formula  symmetry  system  method  remark  result
amorphous oxide of In and Ga in the atomic ratio 2:1  -  Ga atom (bonded to 4 O at 1.80 to 1.90 Å) (the higher in coupling of 2 such), defect-free, quenched sample 4  LAK on r2SCAN geometries  such values missed their lab check; a learned potential made the glass  nuclear quadrupole coupling constant C_Q of ⁷¹Ga 22.8 MHz
H2O on Cp-precovered Ru(10-15) (1.8 Cp/nm²)  -  1.69 nm² cell  rev-vdW-DF2  this method missed its lab check on clean surfaces  adsorption energy, with more negative values meaning stronger binding -0.68 eV
diamond cubic silicon  -  Ge–S complex (Ge(Si)–S(Si)), charge +1, spin 1/2, about C3v symmetry, nucleus: Si with 4 Si at 2.35 to 2.36 Å, 7.97 Å from the atom with the most spin, mean of 3 alike  HSE06  the isotropic part lacks core polarization  ²⁹Si isotropic hyperfine coupling constant -11.2 MHz; A_dip(²⁹Si) (A∥ = A_iso + 2A_dip) -0.49 MHz
free-standing (010) slab of polar orthorhombic (Pca21) HfO2 with 6 cation layers  -  polar axis c, 2×1 cell, bare, doped with 2 La for Hf and 1 O vacancy per 53 Å² cell, dopants in the second cation layer at the face with the higher vacuum level before doping  LDA on r2SCAN+rVV10 geometries  the same calculation in r2SCAN+rVV10 missed its lab check; includes the doped film's leaving its phase with the dopants in the middle  ΔE_seg referenced to the film's central layers (negative if exothermic) -0.133 eV per La
hydroxylated α-quartz SiO2(10-10) with 7.6 vicinal Si–OH per nm²  -  band of the bend of OH bonded to Hf and Si (the lower in wavenumber of 2 such; one mode per cell) at the reacting site after the step O-H* + HfCl4 → O-HfCl3* + HCl, 1.3 nm² cell  PBEsol  such values missed their lab check in r2SCAN+rVV10; the product may have lower forms  harmonic frequency 981 cm^-1
interstitial Ta in amorphous Al2O3  -  charge 0, mean over cells' lowest sites  r2SCAN+rVV10 on r2SCAN geometries  not checked against measurements; a learned potential made the glass  solution energy with bulk tantalum as the reference state 4.26 eV; solution energy with a gas-phase Ta atom as reference -4.05 eV
reaction Zr(MeCp)2(CH3)* → Zr(MeCp)2* + CH3* on Si-terminated ZrSi2(021) (axes c < a < b)  -  -  rev-vdW-DF2  the barrier may be too low, as DFT didn't follow the whole path  Zr-C bond length in the transition state (breaking bond) 3.42 Å; modulus of the imaginary harmonic frequency of the transition structure on a rigid slab 74 cm^-1; Bader charge on the adsorbate in the transition state (net) 0.01 e; ZPE correction to the forward barrier -0.03 eV
GaN in the flat-layer P6_3/mmc-type hexagonal structure (planarity imposed), with Mg on 16.7% and Ti on 16.7% of cation sites  -  clamped to the wurtzite phase's (0001) plane at 0% biaxial strain, one quasi-random Ga32Mg8Ti8N48 cell  r2SCAN+rVV10  the same calculation in HSE06 missed its lab check  calculated electronic band gap (counting any defect levels) 1.32 eV
diamond-cubic germanium  Fd-3m, #227  Ti interstitial, at the measured lattice, charge +2, spin 1, about C3v symmetry, nucleus: Ge with 4 Ge at 2.44 to 2.57 Å and 1 Ti at 2.58 Å, 2.58 Å from the atom with the most spin, mean of 3 alike  r2SCAN on HSE06 geometries  a mean over unlike nuclei or directions  spin density integrated over the atom's Voronoi cell 0.009 electrons
HfZrO4  Pc  Y on Zr's site next to a vacancy of O, polar orthorhombic phase, Hf and Zr in alternate (001) planes, charge 0, spin 1/2, on the O site with 1 Hf and 2 Zr at a mean 2.11 Å, about C1 symmetry, nucleus: Zr with 6 O at 2.01 to 2.25 Å, 3.59 Å from the atom with the most spin  DD-PBE0 on HSE06 geometries  the isotropic part is numerically unsure by about 3 MHz; the isotropic part lacks core polarization  ⁹¹Zr isotropic hyperfine coupling constant -37.7 MHz
trimolybdenum silicide (Mo3Si)  Pm-3n, #223  vacancy-mediated migration of Cd, on Mo's site, paired with a vacancy of Mo  r2SCAN  not checked against measurements; an upper bound; activation energies built on it missed their lab check  migration energy along [010] 3.61 eV; upper limit on the migration energy for diffusion in all three dimensions 3.92 eV; highest saddle-point energy for solute jumps, relative to the most stable solute–vacancy pair 2.06 eV
Ge-H cleavage, GeH2(SiH3)-H cluster for SiGe, F⁻ with NH4⁺, aqueous  -  3 further explicit waters, etchant at 1 mol/L, its parts already together, direct path with no adduct  LC-ωPBE-D3(BJ)/SMD//B3LYP-D4  this method missed its lab check; the change with temperature is unreliable; ωB97M-V's barriers for Ge and SiGe are far above those from measured etch rates  log10 of the Eyring rate constant per bond (s⁻¹) at 80 °C and 1 M preassociated etchant -10.7
molybdenum (Mo)  Im-3m, #229  complex of substitutional Cu_Mo with off-centre F_Mo, 108-site supercell  r2SCAN  -  Cu–F separation in the most stable configuration found 2.58 Å
a-Si3N4 with 4.3 NH2/nm² and 4.3 NH/nm²  -  surface Si atom (bonded to 3 N, and to O of the adsorbate; 1.8 Å below the adsorbate-free surface's top heavy atom) beside reacted 2,2,6,6-tetramethyl-3,5-heptanedione (enol) (inserted into a surface Si-N bond), coverage 0.43 per nm²  r2SCAN on r2SCAN+rVV10 geometries  one small patch, and a learned potential made the glass; the surface is metastable, as it has a lower form; other products may be lower  atoms-in-molecules (AIM) charge on Si in the ground state 3.09 e; q_Bader(Si) with the core hole (hole charge included) 3.02 e
HfSiO4  I41/amd  Mn on Hf's site, charge 0, spin 3/2, about C2v symmetry, nucleus: O with 1 Si at 1.60 Å and 1 Hf at 2.00 Å, 2.81 Å from the atom with the most spin, mean of 2 alike  HSE06  -  smallest-magnitude principal value of the ¹⁷O hyperfine tensor -0.38 MHz; intermediate-magnitude principal value of the ¹⁷O hyperfine tensor -0.42 MHz; principal component of A(¹⁷O) with the largest absolute value -3.94 MHz; core correction A_1c to the ¹⁷O Fermi-contact hyperfine coupling 0.55 MHz
NiCl2(10-14) with a single NiCl2 unit added  -  reaction Ni* + 2 Cl* + 2 CH3OH(g) → Ni(OCH3)2(g) + 2 HCl(g) at the added Ni atom (originally bonded to 4 Cl), 1.44 nm² cell  r2SCAN+rVV10  this method missed its lab check on which materials etch  net reaction energy per atom removed 2.88 eV